{"compound": "Ti2RuNiAs2", "space_group": "I-42d, no. 122", "method": "PBEsol", "hole conductivity effective mass (directional harmonic mean) [m_e]": 0.656}
{"compound": "Ba3SSe2", "space_group": "Immm, no. 71", "method": "GLLB-SC", "hole conductivity effective mass (directional harmonic mean) [m_e]": 0.617}
{"compound": "MgGeO3", "space_group": "P21/m", "method": "r2SCAN+D3(BJ)", "hole conductivity effective mass (directional harmonic mean) [m_e]": 3.560}
{"compound": "C4HN5", "space_group": "P21/c, no. 14", "system": "uniaxial strain ∥ [100]: +1.5%, transverse dimensions constant", "method": "rVV10", "hole conductivity effective mass (directional harmonic mean) [m_e]": 5.956}